Calculated properties

We ran PW91 on ScAlN2 [P-4m2] and found that its hole eff. mass (directional harmonic avg.) is 1.931 m_e.
We ran r2SCAN on Hf3ZrO8 [No. 65] (pressurized to 15 GPa) (remark: doubtful) and found that its hole eff. mass (directional harmonic avg.) is 0.700 m_e.
When MgCdSSe [No. 160] is calculated with LDA, the hole eff. mass (directional harmonic avg.) is 0.377 m_e.
When Ga5P3As2 [No. 160] is calculated with PBE, the hole eff. mass (directional harmonic avg.) is 0.136 m_e.
We ran PBEsol on MgSnZn2O4 [No. 111] (remark: doubtful) and found that its hole eff. mass (directional harmonic avg.) is 1.632 m_e.
When ScLuO3 [R-3c] is calculated with r2SCAN, the hole eff. mass (directional harmonic avg.) is 0.875 m_e.
We ran GFN1-xTB (tight binding) on Y3Si6N11 [No. 100] (under biaxial strain of -1.5% in the (110) plane) (remark: doubtful) and found that its hole eff. mass (directional harmonic avg.) is 4.245 m_e.
When Sc3AlN4 [No. 11] is calculated with r2SCAN, the hole eff. mass (directional harmonic avg.) is 0.418 m_e.
We ran PBE on Y3Sc2GaN6 [No. 156] (under biaxial strain of +1.6% in the (11-20) plane) and found that its hole eff. mass (directional harmonic avg.) is 0.662 m_e.
We ran PBEsol on NaBiS2 (sodium bismuth sulfide) [No. 141] (under biaxial strain of +3% in the (001) plane) and found that its hole eff. mass (directional harmonic avg.) is 0.196 m_e, its energy relative to the unstrained structure is 18.75 meV per atom and its mean in-plane stress (negative in compression) is 4.042 GPa.
When Pb2HfTiO6 [No. 99] (under biaxial strain of +2% in the (001) plane) is calculated with PBE, the hole eff. mass (directional harmonic avg.) is 0.601 m_e, the energy relative to the unstrained structure is 6.693 meV per atom and the mean in-plane stress (negative in compression) is 4.088 GPa.
When Sr2OCl2 [Cmmm] is calculated with PBE (remark: doubtful), the hole eff. mass (directional harmonic avg.) is 2.210 m_e.
When SnPtS2Se2 [No. 12] is calculated with LDA (remark: doubtful: the gap is so narrow that the bands may be inverted), the hole eff. mass (directional harmonic avg.) is 0.386 m_e.
We ran PBE on MgMnS2 [C2/m] (+2.25% shear strain between [001] and [010]) and found that its hole eff. mass (directional harmonic avg.) is 0.891 m_e, its maximum site-projected spin moment is 4.180 μ_B, its energy relative to the unstrained structure is 11.40 meV per atom and its shear stress is 0.550 GPa.
We ran PBEsol on CdSiCS [No. 156] and found that its hole eff. mass (directional harmonic avg.) is 0.442 m_e, its isotropic shear modulus μ (Hill approximation) is 63.82 GPa, its VRH-averaged elastic modulus E is 163.0 GPa, its elastic modulus C11 is 208.3 GPa and its elastic modulus C12 is 64.76 GPa.
We ran PBEsol on a 2D form of In8Te2Se5S (+3% in-plane uniaxial strain perpendicular to the shortest lattice vector, other dimensions fixed) and found that its hole eff. mass (directional harmonic avg.) is 3.734 m_e, its energy relative to the unstrained structure is 4.863 meV per atom and its uniaxial stress (tension positive) is 1.466 N/m.
When Ga2B2N3As [Pmm2] (at 2 GPa) is calculated with rev-vdW-DF2, the hole eff. mass (directional harmonic avg.) is 0.989 m_e.
We ran PBE on HfSi2O6 [No. 21] (+2% strain along [010], no Poisson relaxation) (remark: doubtful) and found that its hole eff. mass (directional harmonic avg.) is 2.058 m_e.
When In4GaP4As [No. 8] (under biaxial strain of -1% in the (001) plane) is calculated with PBEsol, the hole eff. mass (directional harmonic avg.) is 0.102 m_e, the energy relative to the unstrained structure is 1.619 meV per atom and the mean in-plane stress (negative in compression) is -1.036 GPa.
We ran r2SCAN on NaMgHBr2 [No. 47] and found that its hole eff. mass (directional harmonic avg.) is 1.208 m_e.
When LiCl (lithium chloride) [No. 194] is calculated with GLLB-SC (remark: doubtful), the hole eff. mass (directional harmonic avg.) is 1.652 m_e.
We ran PBEsol on TlPbCl2Br [No. 51] and found that its hole eff. mass (directional harmonic avg.) is 0.384 m_e.
We ran r2SCAN+D3(BJ) on Ga2SiO5 [Pnnm] (remark: doubtful) and found that its hole eff. mass (directional harmonic avg.) is 4.457 m_e.
When cubic barium titanate [No. 221] (+1.5% strain along [110], no Poisson relaxation) is calculated with vdW-DF-C09 (remark: doubtful), the hole eff. mass (directional harmonic avg.) is 1.118 m_e.